First-principles data

crystal  case  method  remark  result
bare α-Al2O3(0001)  F atom (in F3S; bonded to S; F-S 1.56 Å; one of 2 alike) of reacted SF4 (split into F3S (on O) and F (on Al)), coverage 0.73 per nm²  r2SCAN ΔSCF on r2SCAN+rVV10 geometries  not checked against measurements; other products may be lower  initial-state part of the F 1s shift (relative to F bonded to S in gaseous SF4, a mean over 4 such atoms) 0.54 eV
amorphous indium-gallium oxide (3:1 In:Ga)  O atom (bonded to 3 In; 2.81 Å from the defect) at interstitial H (charge -1; as H on metal; nearest metals In at 1.8 Å, In at 2.1 Å, In at 2.8 Å, In at 2.9 Å and In at 3.5 Å)  r2SCAN  not checked against measurements; a learned potential made the glass; usually not the lowest form at this charge; without the cell's charged background, about 0.2 eV higher per unit of positive charge; with the core hole its sign may differ  initial-state O 1s binding-energy shift (relative to its element's mean in the defect-free film) 0.22 eV; initial-state O 1s binding-energy shift (relative to the same atom without the defect) 0.09 eV